At the r2SCAN+rVV10 with HSE06 band edges level, a N vacancy in C10H16N2O7 (space group P1, triclinic) (site at 0.05 0.52 0.8, multiplicity 1, Wyckoff letter a) shows a charge-state transition level (+/0) referenced to the VBM of 0.65 eV, a charge-state transition level (+/0) under the CBM of 3.49 eV, a charge-state transition level (0/-) referenced to the VBM of 2.74 eV and a charge-state transition level (0/-) under the CBM of 1.40 eV. At the HSE06 level, a S vacancy in Ga2TeS2 (space group Cc, monoclinic) (site at 0.19 0.09 0.61, multiplicity 4, Wyckoff letter a) (remark: further charges may be stable) shows a charge-state transition level (2+/0) referenced to the VBM of 0.36 eV, a charge-state transition level (2+/0) under the CBM of 2.17 eV, a charge-state transition level (0/2-) referenced to the VBM of 1.98 eV and a charge-state transition level (0/2-) under the CBM of 0.55 eV.